Task: estimate the transition-state theory on rev-vdW-DF2//r2SCAN+rVV10 result for the reaction C3H9OSi* + H* → C3H10OSi at a full inhibitor layer of hexamethyldisilazane (bound by SiMe3(NHSiMe3) + H* → SiC3H9* + SiC3H11N; 2.7 per nm²) on amorphous Al2O3 with 7.2 OH per nm² (1.11 nm² cell) (remark: r2SCAN+rVV10 missed its lab check on layers' densities and losses; one patch of a glass that a learned potential made; the slab has a lower form).
Answer: Arrhenius parameter E_a for the forward rate constant at 250 °C 0.28 eV, lg(k_forward/s⁻¹) at 250 °C 10.4, log10 of the rate constant of the reverse reaction in s⁻¹ at 250 °C 12.4, −k_B d ln k_des/d(1/T) of the gaseous product at 250 °C 0.83 eV and decadic logarithm of the rate constant for release of the gaseous product from the surface in s⁻¹ at 250 °C 10.7